Ti2Au2AlTl (No. 115)
functional: r2SCAN+D3(BJ)-ATM
volume: 19.8 Å³/atom

Zr2IrPtSi2 (No. 31), (100)-oriented surface, d_slab = 5.8 Å
functional: PBEsol
density of states within about 0.2 eV of the Fermi level: 0.868 states/eV per atom

Pt6AgIn (P4/mmm), neutral In vacancy, 32-atom cell, from the pure elements
functional: HSE06
remark: doubtful: it includes the strain energy of another functional's geometry
formation energy: 3.03 eV

LaSc2NO2 (P-3m1), neutral N vacancy, 24-atom cell, from the pure elements
functional: PET-OMat-S (machine-learned potential)
formation energy: 4.34 eV